Computed values

compound; system; theory; remark; result
bare (100) face of TiN; "N atom (in C3H10NSi; bonded to H and Si, and to Ti of the surface) of the adsorbed product of the step SiMe3(NHSiMe3) → SiMe3* + NHSiMe3*, coverage = 0.86/nm2"; r²SCAN ΔSCF on r²SCAN+rVV10 geometries; "its lab check passed, but had no case like this; the program warned about the relaxation's electronic state; the product may have lower forms; the hole is probably overscreened in this small cell"; "N 1s core-level binding energy (CLBE, Fermi-level reference, aligned to one measured peak) 397.28 eV; nitrogen 1s core-electron binding energy shift (ΔCEBE) from the same level in the substrate 0.06 eV; final-state contribution to the N 1s core-level shift relative to the substrate peak 1.19 eV"
Si(100)-(2×1):H,NH2 with one of each on every dimer and all NH2 along the same edge of the row; "surface N atom (bonded to 2 H and Si, and to Si of the adsorbate; donating an H bond to N; 0.1 Å below the adsorbate-free surface's top heavy atom) beside intact adsorbed SiH2I2, coverage = 0.85/nm2"; r²SCAN ΔSCF on r²SCAN+rVV10 geometries; "its lab check passed, but had no case like this; at best metastable, as a reacted form is lower"; EB(N 1s) (adsorbate-free surface E_vac = 0, calibrated to one experimental line) 403.25 eV